{"compound": "intermetallic MgCu4In", "space_group": "F-43m, no. 216", "method": "r²SCAN", "magnetic moment per atom [Bohr magnetons per atom]": 0.00}
{"compound": "sodium copper oxide Na4CuO3", "space_group": "Cc, no. 9", "method": "HSE", "remark": "the magnetic order is undecided", "magnetic moment per atom [Bohr magnetons per atom]": 0.12}